| crystal | case | functional | remark | net Bader charge per unit area of the lower MoSi$_{2}$ [e/nm²] | areal Bader charge density of the TaN [e/nm²] | upper-MoSi$_{2}$ net Bader charge per unit area [e/nm²] |
|---|---|---|---|---|---|---|
| junction of two C11b MoSi$_{2}$(110) leads separated by 7 atomic planes of Ta-terminated NaCl-type TaN(111) | layers given from bottom to top, coincidence supercell of 3:7:3 surface cells, strain ≤ 3.3%, close-packed directions rotated by 19° then 19° from one crystal to the next | r²SCAN | an idealized interface; a lower structure may exist | -3.6 | 7.3 | -3.7 |